According to HSE06, copper(II) metavanadate (P-1) has a κ-weighted median phonon MFP (HSE06, BTE, 300 K) of 4.8 nm and a 4-phonon scattering normalised by total scattering for heat-transporting modes at 300 K (phonon Boltzmann equation, HSE06 hybrid DFT) of 22.6 %.